Computed values

Compound  Case  Theory  Remark  Computed band gap of the undoped host [eV]
wurtzite CdSe (P6₃mc) in which 1.39% of the Cd sites hold In, a dopant density of 2.4×10²⁰ cm⁻³  neutral dopants in a periodic supercell, lattice constants fixed at the undoped r2SCAN+rVV10 values, without SOC  TASK on r2SCAN geometries  not checked against measurements  2.083
InAlP2 (P-4m2) with Ge on 12.5% of the Al sites (1.4×10²¹ cm⁻³)  ordered alloy, periodic array of neutral dopants, at the undoped r2SCAN lattice, no spin-orbit coupling  LAK on r2SCAN geometries  not checked against measurements  2.325